ordered W0.5Mo0.5Se2, two-dimensional crystal, uniaxially strained in-plane by -0.75%, normal to a shortest lattice vector
functional: DFT (PBEsol)
E_vac − E_CBM: 3.70 eV

TiPtSe4, two-dimensional crystal, at the lattice parameters of SnPtSe4
functional: DFT (PBE)
E_vac − E_CBM: 5.41 eV

germanium telluride (GeTe), two-dimensional crystal
functional: DFT (PBEsol)
E_vac − E_CBM: 3.47 eV

Mo3S4Se2, sheet, +0.5% biaxial strain in its plane
functional: DFT (PBE)
remark: doubtful
E_vac − E_CBM: 4.23 eV

GeSe2, sheet
functional: r2SCAN meta-GGA
E_vac − E_CBM: 5.71 eV

ZrSe2, sheet
functional: HSE06@PBE
E_vac − E_CBM: 4.69 eV

ZrSnS4, two-dimensional crystal, uniaxially strained in-plane by +2%, normal to a shortest lattice vector, remaining dimensions unchanged
functional: DFT (PBE)
E_vac − E_CBM: 6.30 eV

magnesium chloride (MgCl2), two-dimensional crystal
functional: DFT-LDA
E_vac − E_CBM: 1.84 eV

InTe, sheet
functional: HSE06@PBE
E_vac − E_CBM: 3.70 eV

BiInSe2Te, two-dimensional crystal, biaxially strained in plane by +0.5%
functional: DFT (PBE)
remark: doubtful
E_vac − E_CBM: 4.55 eV

ordered GeTe0.5Se0.5, two-dimensional crystal, -1% uniaxial strain along the shortest lattice vector
functional: RPBE
remark: doubtful
E_vac − E_CBM: 3.30 eV

BiSbTe3, two-dimensional crystal
functional: r2SCAN meta-GGA
E_vac − E_CBM: 4.33 eV

W2MoTe6, sheet
functional: DFT (PBEsol)
E_vac − E_CBM: 3.66 eV

thallium iodide (TlI), two-dimensional crystal, biaxially strained in plane by +3%
functional: LAK
E_vac − E_CBM: 2.37 eV

tungsten diselenide (WSe2), two-dimensional crystal, at the lattice parameters of WS2
functional: DFT (PBE)
E_vac − E_CBM: 3.50 eV

Al3Se2S, two-dimensional crystal
functional: r2SCAN+D3(BJ)
E_vac − E_CBM: 3.83 eV

molybdenum disulfide (MoS2), two-dimensional crystal, biaxially strained in plane by -2.4%
functional: DFT (PBEsol)
E_vac − E_CBM: 4.02 eV

silicon phosphide (SiP), two-dimensional crystal
functional: HSE06@PBE
E_vac − E_CBM: 3.63 eV

Mg2SiSe6S, sheet, +1.5% biaxial strain in its plane
functional: r2SCAN meta-GGA
remark: doubtful: the cells may differ in a second way, such as a distortion that only some of them made, so their differences needn't come from the stated change
E_vac − E_CBM: 5.23 eV

BiSb5Se9, two-dimensional crystal, uniaxially strained in-plane by +1.6%, normal to a shortest lattice vector
functional: HSE06@PBE
E_vac − E_CBM: 4.74 eV

Mo2SeTe3, sheet, +1% uniaxial strain along a shortest lattice vector
functional: HSE06 hybrid DFT
remark: doubtful
E_vac − E_CBM: 3.88 eV

InSbSe2Te, two-dimensional crystal, at the lattice parameters of BiSbSe2Te
functional: DFT-LDA
remark: doubtful
E_vac − E_CBM: 4.99 eV

BaIn2Te4, two-dimensional crystal, at the lattice parameters of BaBi2Te4
functional: r2SCAN meta-GGA
E_vac − E_CBM: 5.09 eV

GeBi2S2Te2, two-dimensional crystal, uniaxially strained in-plane by +0.8%, normal to a shortest lattice vector
functional: WC
remark: doubtful
E_vac − E_CBM: 4.70 eV

In3GaSe3S, two-dimensional crystal, biaxially strained in plane by +1.5%
functional: DFT-LDA
E_vac − E_CBM: 5.04 eV

WMoSTe3, sheet
functional: HSE06 hybrid DFT
remark: doubtful
E_vac − E_CBM: 3.26 eV

W2MoS4Se2, two-dimensional crystal, biaxially strained in plane by +2%
functional: RPBE
remark: doubtful
E_vac − E_CBM: 4.27 eV

ordered MoSe1.5S0.5, two-dimensional crystal
functional: DFT (PBE)
remark: doubtful
E_vac − E_CBM: 4.12 eV

AsSbSTe2, two-dimensional crystal
functional: DFT (PBE)
remark: doubtful
E_vac − E_CBM: 4.99 eV

GeSSe, two-dimensional crystal
functional: HSE06 hybrid DFT
remark: doubtful
E_vac − E_CBM: 5.75 eV

ScBiSb2Se2Te4, sheet, +3% uniaxial strain along a shortest lattice vector, other dimensions held
functional: DFT (PBE)
remark: doubtful
E_vac − E_CBM: 4.76 eV

molybdenum dibromide dioxide (MoO2Br2), two-dimensional crystal, biaxially strained in plane by +0.5%
functional: rSCAN
E_vac − E_CBM: 5.72 eV